monoclinic Fr2Mg3F8 (C2/m, #12) by r²SCAN -> ΔE_hull 48 meV atom⁻¹, volumetric mass density 4.88 g/cm3, formation enthalpy with spin-orbit coupling -3.501 eV atom⁻¹